Calculated properties

We ran r²SCAN+rVV10 on tetragonal NdZnAsO (P4/nmm) (remark: 4f moments left out) and found that its magnetic moment is 0.0 μB/atom.
We ran r²SCAN on NiAs-type barium oxide (P6₃/mmc) and found that its volume is 21 Å³/atom.